Simulation summary

With MACE-MPA-0 (machine-learned potential), we obtain for ordered AgAlSe0.5S1.5 in C2 an atomic volume of 23 Å³/atom.
With hybrid DFT (HSE06), we obtain for orthorhombic MgSiO3 perovskite a softest optical mode frequency at q = 0 (negative if unstable) of 179.2 cm-1.
Calculations on In3Al3NP5 in P3m1 (under uniaxial strain of +1.5% in the [1-100] direction) with r²SCANh yield an atomic volume of 21 Å³/atom.
With DFT (LDA), we obtain for HfTiN2S in I4mm ((001) in-plane biaxial strain of +1%) an E_strain of 2.306 meV/atom and an avg. in-plane stress (+ = tension) of 2.104 GPa.
With r²SCANh, we obtain for Cu2CdTiS2Se2 in Fmm2 an atomic volume of 22 Å³/atom.
With r²SCAN+SOC, we obtain for LuTi2Al2Ga2 in Imm2 a density of states N(E) averaged over approximately E_F ± 0.4 eV of 0.768 states/eV per atom and an enthalpy of mixing ΔH_mix from the I4/mmm end members LuTi2Ga4 and LuTi2Al4 of -1.540 meV/atom.
Calculations on MgCrTeO6 in P312 with DFT-PBEsol yield an elastic constant C13 of 64.50 GPa, an elastic constant C33 of 152.8 GPa, an elastic constant C44 of 54.23 GPa, a max. atomic spin moment m_s of 1.729 Bohr magnetons, a VRH Poisson's ratio of 0.286 and a v_L (polycrystal) of 6.479 km/s.
Calculations on ordered Ge0.5Si0.5O2 in Cmmm with PET-OMAD-S (machine-learned potential) yield a B_0 of 258 GPa.
Calculations on LuTeF in R-3m with DFT-PBEsol (remark: without LO-TO splitting) yield a top zone-centre optical mode of 428 cm-1.
With r²SCAN+rVV10, we obtain for Sc4HfCd in P4/mmm an atomic volume of 23 Å³/atom.
Calculations on ordered Mo0.5W0.5Fe4 in Cmmm with DFT (r2SCAN) yield a formation energy per atom of 0.1 eV per atom.
Calculations on In2Al2As3Bi in Amm2 with hybrid DFT (HSE06) (remark: doubtful: it includes the strain energy of another functional's geometry) yield a formation energy per atom of -0.3 eV per atom.